{"formula": "gamma-triphosphorus pentanitride", "case": "-3.6% equibiaxial strain in (001)", "xc": "PBE+D3(BJ)", "reciprocal of the direction-averaged inverse hole effective mass [m_0]": 0.931}
{"formula": "Al3In2BN6", "sg": "P3m1", "case": "fixed Ga2Al3BN6 cell", "xc": "revPBE", "reciprocal of the direction-averaged inverse hole effective mass [m_0]": 0.903}
{"formula": "carbon dioxide", "sg": "P6222", "case": "under 9 GPa pressure", "xc": "DFT-PBEsol", "remark": "doubtful", "reciprocal of the direction-averaged inverse hole effective mass [m_0]": 1.634}
{"formula": "SnPbSSe", "sg": "Amm2", "case": "uniaxially strained by +0.8% along [100]", "xc": "r²SCAN+rVV10", "reciprocal of the direction-averaged inverse hole effective mass [m_0]": 0.167}
{"formula": "AsNbS4", "sg": "I-4", "xc": "r²SCAN+D3(BJ)", "reciprocal of the direction-averaged inverse hole effective mass [m_0]": 0.449}
{"formula": "SnSi4Ge5", "sg": "I-4", "xc": "optB86b-vdW", "reciprocal of the direction-averaged inverse hole effective mass [m_0]": 0.121}
{"formula": "Hg4GaVO8 (mercury gallium vanadium oxide)", "sg": "F222", "case": "under +1.8% shear between [001] and [010]", "xc": "vdW-DF-C09", "remark": "doubtful: the differences between the cells may be largely numerical noise or rounding", "reciprocal of the direction-averaged inverse hole effective mass [m_0]": 2.565}
{"formula": "Na4SrSe2F2", "sg": "P4/mmm", "xc": "DFT (LDA)", "remark": "doubtful", "reciprocal of the direction-averaged inverse hole effective mass [m_0]": 1.329}
{"formula": "In2GaAlS6 (indium gallium aluminum sulfide)", "sg": "P-6m2", "case": "under 2 GPa pressure", "xc": "DFT-PBE", "reciprocal of the direction-averaged inverse hole effective mass [m_0]": 0.823}
{"formula": "Mg4SSeTe2", "sg": "Cm", "xc": "DFT-PBEsol", "reciprocal of the direction-averaged inverse hole effective mass [m_0]": 0.550, "energy difference ΔE with respect to the Pm arrangement having 46% dissimilar-atom pairs [meV per atom]": -6.738}
{"formula": "GeCrTe3", "case": "isolated sheet, biaxial strain ε_∥ = +2.4%", "xc": "TPSS", "reciprocal of the direction-averaged inverse hole effective mass [m_0]": 0.253, "highest spin magnetic moment among all atomic sites [Bohr magnetons]": 3.151, "energy relative to the unstrained structure [meV per atom]": 10.15, "average in-plane stress σ_2D (+ tensile, − compressive) [N/m]": 1.586}
{"formula": "Mg7ZnO8", "sg": "Cmmm", "case": "-2.25% uniaxial strain along [100], other dimensions held", "xc": "DFT (LDA)", "reciprocal of the direction-averaged inverse hole effective mass [m_0]": 1.764, "energy relative to the unstrained structure [meV per atom]": 5.705, "longitudinal stress in uniaxial tension (+) or compression (−) [GPa]": -8.736}